First-principles data

Within RPBE-D3//r2SCAN+rVV10, EtOH adsorbed on bare GaP(110) (coverage 0.80 per nm², intact) (remark: the same calculation in r2SCAN+rVV10 missed its lab check) is found to have an E_slab+ads − E_slab − E_ads,free of -0.91 eV.